DFT results

- Ca6Pt5Ag (Cmmm): HISS calculated bandgap 0.00 eV
- IrCo2Pt (R-3m), (11-20) surface, 7.9 Å film: DFT-r2SCAN total magnetic moment per atom 1.28 μB/atom